{"compound": "gas-phase ion-pair formation e⁻ + Mg(OH)(acac) → Mg(acac)⁺ + OH⁻ + e⁻", "system": "acac: acetylacetonato", "method": "B2GP-PLYP-D3(BJ)//ωB97X-D3(BJ)", "remark": "not checked against measurements", "minimum energy thermochemically required for the reaction at 0 K [eV]": 9.10}
{"compound": "In-Ga-O in the amorphous phase (In:Ga at. ratio 1:5)", "system": "O atom (bonded to 1 In and 2 Ga; 3.22 Å from the defect) at interstitial H (charge +1; as a hydroxyl; nearest metals Ga at 2.4 Å, Ga at 2.5 Å, Ga at 2.6 Å, In at 2.8 Å and Ga at 2.8 Å)", "method": "HSE06 on r2SCAN geometries", "remark": "such values missed their lab check; a learned potential made the glass", "¹⁷O quadrupole coupling constant (C_Q) [MHz]": 5.37}
{"compound": "single Ti atom adsorbed on free-standing monolayer 2H-MoS2 under −2% biaxial strain", "method": "r2SCAN+rVV10", "remark": "the same atoms are lower as another defect; not checked against measurements", "binding energy of the free neutral atom to the sheet (positive if bound) [eV]": 2.34}
{"compound": "Zn6 on θ-TaN(0001) terminated by a full NH layer in place of the next N", "system": "lowest total energy among the structures sampled, no cluster-surface reaction", "method": "r2SCAN+rVV10", "remark": "this method missed its lab check; a larger cell may hold a lower, longer shape; the program warned about an electronic state; the slab's magnetism may be an artefact; an idealized termination", "adatom detachment energy (one atom, final state an isolated adatom) [eV]": 1.29}
{"compound": "a-In–Ga–Zn–O with cation ratio In:Ga:Zn = 3:2:1", "system": "O atom (bonded to 2 In and 1 Ga; to 2 In and 2 Ga without the defect; 3.36 Å from the defect) at an O vacancy holding two H (charge +2; as one H on metal and a hydroxyl; the missing O was bonded to 1 In, 1 Ga and 1 Zn; nearest metals Zn at 1.9 Å, Ga at 1.9 Å, In at 2.3 Å, Ga at 3.3 Å and In at 3.7 Å)", "method": "HSE06 on r2SCAN geometries", "remark": "such values missed their lab check; a learned potential made the glass", "¹⁷O quadrupole coupling constant (C_Q) [MHz]": 4.73}
{"compound": "amorphous HfO2 film on amorphous Al2O3", "system": "O atom (bonded to 3 Al at 1.79 to 1.91 Å; 2.5 Å from the defect's centre; 2.8 Å into the amorphous Al2O3 from the interface) at an O vacancy (charge 0; 3.1 Å into the amorphous Al2O3 from the interface) in a stack", "method": "r2SCAN ΔSCF on HSE06 geometries", "remark": "atoms' shifts narrowly missed their lab check; one small model of the interface", "O 1s chemical shift from the average binding energy in the bulk-like region of the amorphous Al2O3 in the absence of the defect [eV]": -0.15}
{"compound": "reaction Al(EtCp)I* → Al(EtCp)* + I* on Al-terminated NiAl(100)", "method": "harmonic transition-state theory on r2SCAN+rVV10//rev-vdW-DF2", "remark": "the same calculation in rev-vdW-DF2 missed its lab check on barriers; an adsorbate's ring lies on the surface, and has nearly left its metal; close to its periodic image, so may depend on the cell's size", "log₁₀ of the forward rate constant kf (s⁻¹) at 200 °C": 11.3, "log₁₀ of the forward rate constant kf (s⁻¹) at 300 °C": 11.6, "log₁₀ of the forward rate constant kf (s⁻¹) at 400 °C": 11.7, "common logarithm of the rate constant of the back reaction in s⁻¹ per site, at 300 °C and unit coverages": 8.5}
{"compound": "gas-phase dissociative ionization e⁻ + Ga(OH)(Me-amd)2 → Ga(OH)(Me-amd)⁺ + Me-amd + 2 e⁻", "system": "Me-amd: N,N'-dimethylacetamidinato", "method": "B2GP-PLYP-D3(BJ)//ωB97X-D3(BJ)", "remark": "not checked against measurements", "minimum energy thermochemically required for the reaction at 0 K [eV]": 9.59}
{"compound": "orthorhombic Ni2Si", "space_group": "Pnma, no. 62", "system": "V_Si–Cl complex, Cl coordinated by 9 Ni", "method": "r²SCAN", "remark": "not checked against measurements; the small cell strains the interstitial, raising its energy", "Eb of interstitial Cl to the vacancy (no ZPE, Eb > 0 for attraction) [eV]": 4.34, "E_bind(Cl_i–vacancy) incl. ZPE (attraction positive) [eV]": 4.35}
{"compound": "bare ZrN(100)", "system": "ordered monolayer of the carboxylic acid C9H18O2 (R-COOH → RCOO* + ½ H2, R = octyl), 3.18 molecules per nm², 1 per cell", "method": "rev-vdW-DF2", "remark": "this kind of calculation missed its lab check", "z_max(molecules) − z_max(uncoated surface), excluding H atoms [Å]": 9.0}
{"compound": "Ge(111) with every top Ge atom bearing a single F", "system": "etch step (*Ge)2GeF2 + Br(g) → (*Ge)GeBrF2 + *Ge• (Br• breaking the Ge-Ge back bond; once the site has reacted with 1 F2), surface area of 1.25 nm² per cell", "method": "HSE06-D3(BJ)//r2SCAN+rVV10", "remark": "not checked against measurements; an adsorbed atom starts beneath the surface; its electronic state is in doubt; without the halogen atom's spin-orbit coupling", "energy of reaction, separated reactants to product [eV]": -1.47}
{"compound": "amorphous HfO2 bearing 6.7 OH groups per square nanometer", "system": "surface O atom (bonded to Hf, and to Si of the adsorbate; 0.2 Å above the adsorbate-free surface's top heavy atom) beside reacted SiBr4 (split into Br3Si (on O) and Br (on Hf)), at a coverage of 0.84/nm²", "method": "r2SCAN+rVV10", "remark": "one small patch, and a learned potential made the glass; other products may be lower", "d(O–Hf) [Å]": 2.04, "length of the O-Si bond to the adsorbed species [Å]": 1.58}
{"compound": "vitreous GeS2", "system": "one Cl2 molecule, most stable site in a single supercell, center 2.84 Å from the nearest unperturbed host atom, shortest guest–host distance d(Cl–S) = 2.61 Å", "method": "rev-vdW-DF2 on r2SCAN+rVV10 geometries", "remark": "not checked against measurements; a learned potential made the glass; for the intact gas, which may also react with the glass", "solution energy (relative to the free gas, negative if bound) [eV]": -0.51}
{"compound": "hydroxylated hexagonal La2O3(0001), with 10.0 OH per nm²", "system": "F atom (in F5W; bonded to W; F-W 1.87 Å) of the adsorbed product of the step O-H* + WF6 → O-WF5* + HF, coverage 0.83 per nm²", "method": "HSE06 ΔSCF on r2SCAN+rVV10 geometries", "remark": "not checked against measurements; one of several forms of this termination; the surface is metastable, as it has a lower form; the product may have lower forms; a little less sure, as it converged slowly", "chemical shift ΔEb of the fluorine 1s binding energy relative to fluorine bonded to tungsten in WF6 vapour [eV]": -5.06}
{"compound": "quartz (SiO2)", "space_group": "P3221, no. 154", "system": "nearest-neighbor Cu_i–Ge_Si pair, charge 0, spin 1/2, about C1 symmetry, nucleus: Si with 4 O at 1.61 to 1.62 Å, 2.78 Å from the atom with the most spin", "method": "PBEsol on HSE06 geometries", "remark": "this charge is never the stable one", "spin-up minus spin-down electron count in the atom's Voronoi cell [electrons]": 0.007}
{"compound": "aqueous reaction of HF with SiF3–N(SiH3)2 (a molecular model of silicon nitride) to cleave the Si–N linkage", "system": "etchant at 1 mol/L, no additional explicit waters, associative path", "method": "ωB97M-V/SMD//B3LYP-D4", "remark": "this method missed its lab check", "electronic energy ΔE of the prereaction complex referenced to the free reactants [kJ/mol]": -7.2, "electronic energy of the first transition state (Si–F bond formation with hydrogen transfer) with respect to the isolated reactants [kJ/mol]": 63.2, "electronic energy of the intermediate (IM, adduct) relative to the separated-reactant asymptote [kJ/mol]": -73.4, "electronic energy of TS2 (Si-N bond cleavage) relative to the separated reactants [kJ/mol]": -56.4, "relative electronic energy of the product complex (separated reactants set to zero) [kJ/mol]": -57.7}